r2SCAN gives a (20-25)-oriented Al3NiZr2 surface in R-3m, no. 166 a specific surface energy of 2.08 J/m2.
r2SCAN gives a (210)-oriented filled β-Mn-type Mo3NPd2 surface a specific surface energy of 2.53 J/m2.
r2SCAN gives a (10-1)-oriented As2Ba2O7 surface in P-1, no. 2 a specific surface energy of 0.56 J/m2.
r2SCAN gives a (10-14)-oriented B2GeO6Pb surface in R-3, no. 148 a specific surface energy of 0.59 J/m2.
r2SCAN gives the (001) surface of Cu5Ag4 in I4/mmm a specific surface energy of 1.02 J/m2.
PBEsol predicts that the (111) surface of TaGe in P213 has a specific surface energy of 2.25 J/m2.
r2SCAN+rVV10 predicts that a (201)-oriented Se7Y4 surface in P-42m, no. 111 has a specific surface energy of 0.73 J/m2.
r2SCAN gives the (100) surface of Hf6Zr3N in Cmc21 a specific surface energy of 1.88 J/m2.
r2SCAN predicts that a (001)-oriented AuTc5Zr6 surface in Immm, no. 71 has a specific surface energy of 2.16 J/m2.
r2SCAN gives a (20-25)-oriented hP12-B2W surface a specific surface energy of 2.50 J/m2.
r2SCAN predicts that the (010) surface of cementite (CFe3) has a specific surface energy of 2.14 J/m2.
r2SCAN gives a (321)-oriented Cr3Si-type HgZr3 surface a specific surface energy of 1.90 J/m2.
r2SCAN gives a (02-21)-oriented In8LiPd6 surface in R-3, no. 148 a specific surface energy of 1.04 J/m2.
r2SCAN gives a (112)-oriented OSc2 surface in I4_1/amd, no. 141 a specific surface energy of 1.51 J/m2.
r2SCAN predicts that the (130) surface of Sc2Ni4Ga3 in Cmce (no spin) has a specific surface energy of 1.67 J/m2.
r2SCAN predicts that a (001)-oriented Ca3Ga2GeO12Sn2 surface in I4_1/acd, no. 142 (remark: may be polar) has a specific surface energy of 1.72 J/m2.